{"formula": "OH-terminated amorphous SiO2 (4.1 OH nm⁻²)", "case": "O atom (in a molecule with no bond to the surface; bonded to H and C; donating an H bond to O) of intact adsorbed EtCOOH, 0.69 nm⁻² coverage", "xc": "r2SCAN on r2SCAN+rVV10 geometries", "remark": "one small patch, and a learned potential made the glass; the surface is metastable, as it has a lower form", "Bader charge on O in the ground state [e]": -1.26, "Bader charge on core-ionised O, counting the hole's positive charge [e]": -0.80, "gain in QTAIM electron population of the adsorbate due to the core hole (exaggerates the charge transfer)": 0.09}